Within r2SCAN meta-GGA, Sn8Pd2Ni [No. 2] is found to have a ΔHf of -0.11 eV/atom.